First-principles data

compound; case; theory; remark; zinc-67 quadrupolar coupling C_Q [MHz]
low-density amorphous InGaZnO4 (5.53 g/cm³); "Zn atom (bonded to 4 O; 2.62 Å from the defect) at interstitial H (charge -1; as a hydroxyl; nearest metals In at 2.5 Å, Ga at 2.5 Å, Ga at 2.6 Å, Zn at 2.6 Å and In at 3.1 Å)"; LAK on r2SCAN geometries; "such values missed their lab check; a learned potential made the glass; metals trap two of the electrons, and in HSE06 such forms are almost never as stable as charge +1; includes a lasting rearrangement of the glass"; 25.1